Computed values

compound; space group; case; functional; lattice thermal conductivity within one 100 nm grain (a) [W/(m K)]; lattice thermal conductivity within one 100 nm grain (b) [W/(m K)]; lattice thermal conductivity within one 100 nm grain (c) [W/(m K)]
NiCr3(SO4)6; R3; at 300 K; r²SCAN+U; 1.3; 1.3; 1.4
Ti(SO3)2; P21/c; at 300 K; r²SCAN+U; 2.4; 1.9; 1.2